Computed values

BaSr₂Ti₃O₉ [P3̄m1, No. 164], Ti-site vanadium (site 1 of 2), 1/9 substitution by DFT (PBE) => total spin magnetic moment of the cell 1 μB, max. atomic spin moment m_s 0.548 μB